{"formula": "C1 Ge1 Si2", "sg": "P6₃mc", "case": "(112̄0) surface, 6.9 Å film", "xc": "DFT (PBEsol)", "electron affinity χ [eV]": 4.17}